Q: What does r2SCAN give for CaAg8Ga4 in I4/mmm?
A: The Ca-3d N(EF) per eV per Ca atom is 0.39, the Ag-4d N(EF) per eV per Ag atom is 0.044, the Ga-4s N(EF) per eV per Ga atom is 0.068 and the Ga-4p N(EF) per eV per Ga atom is 0.34.

Q: What does r²SCAN+U give for KPu4Cl12 in Im-3?
A: The Pu-6d N(EF) per eV per Pu atom is 0.026, the Pu-5f N(EF) per eV per Pu atom is 2.38 and the Cl-3p N(EF) per eV per Cl atom is 0.021.